TiSe2Br2 [C2/m] / r²SCAN+D3(BJ) / directional harmonic mean hole mass ⟨1/mh*⟩⁻¹: 1.971 m0
SnGe3Se2STe [Pm] / MVS / electron effective mass: 0.69 m0
delafossite YCuO2 [R-3m] / HSE06 / highest Γ-point phonon frequency of the simulation cell: 673.6 cm-1
Al2Te5 [Cmc21], +2% biaxial strain in the (001) plane, other dimensions held / r²SCAN+D3(BJ) (remark: without LO-TO splitting) / maximum zone-center phonon frequency (no LO-TO splitting): 382 cm-1
Ga4AlAsP4 [R3m] / SOGGA / directional harmonic mean hole mass ⟨1/mh*⟩⁻¹: 0.214 m0
MgCd2ZnSe4 [P-42m] / PBEsol / Debye temperature derived from elastic moduli: 211.6 K
SnPb7Si4 [P1] / r2SCAN / N(E) within ~0.4 eV of EF: 0.361 states/eV per atom
Ba2BN2Cl [R-3m] / LDA / electron effective mass: 0.42 m0